DFT results

With HSEsol, we obtain for the (010) facet of ZnInScSe₃ [P2₁/m] (3.9 Å film) a computed VBM–CBM gap of 2.8 eV.

Calculations on the (110) facet of Pt₃Ru₄ [I4/mmm] (5.7 Å film) with r2SCAN yield a specific surface energy of 2.8 J/m^2.

Calculations on Mo₈WNb₃ [Immm] with MACE-MPA-0 (machine-learned potential) yield an E_form of -0.1 eV atom⁻¹.

Calculations on a neutral missing P atom (VP) (next to 6 Ir and 3 Mg) in IrMgP [P31m] (27-atom cell) with r2SCAN yield a mean outward displacement of first-shell atoms from the defect site of -0.063 Å and a greatest distance moved by any host atom of 0.666 Å.

Calculations on In₈Ir₃Cu [Pm3̄m] with r2SCAN yield a N(E) within ~0.4 eV of EF of 0.443 states/eV per atom and an enthalpy of mixing ΔH_mix from the Fm3̄m end members IrIn₂ and CuIn₂ of -2.086 meV/atom.

With PBEsol, we obtain for the (110) facet of NiThSi [I4₁md] (10.0 Å film) a work function φ of 3.6 eV.

With PBEsol, we obtain for a neutral missing O atom (VO) in Pt₂SrO₆ [P3̄1m] (27-atom cell) a N(E) within ~0.4 eV of EF of 0.751 states/eV per atom.

With HSE06, we obtain for MoWTa₂ [P4/mmm] a N(E) within ~0.2 eV of EF of 0.614 states/eV per atom and a mean magnitude of the group velocity on the Fermi surface of 7.684 10⁵ m/s.